DFT (PBEsol) predicts that Al4 As1 P3 [Cm] has a cell length a of 12.96 Å, a cell length b of 3.911 Å and a c-axis length of 6.767 Å.